With HSE06, we obtain for an H atom in an interstitial position near the boundary between nitrided SiO₂ and 4H-SiC polar faces (1.5 Å into the amorphous SiO2 from interface 1, the Si face, (0001), of 4H-SiC against nitrided SiO2, bonded to 1 C at charge +2, bonded to 1 C at charge -1) (remark: one site in one model) a spin-only total magnetic moment of the supercell, charge state +1 of 0.00 μB, a shortest interatomic distance from the H atom to a bonded neighbour, C, charge state +1 of 1.094 Å and a q_IAO(H), charge state +1 of 0.19 e.
With HSE06, we obtain for oxygen vacancy with 2 incorporated fluorine atoms near the interface of amorphous SiO₂ on amorphous InGaZnO₄ (5.6 Å into the amorphous SiO2 from interface 1) (remark: one site in one model) a spin-only total magnetic moment of the supercell, charge state 0 of 0.00 μB.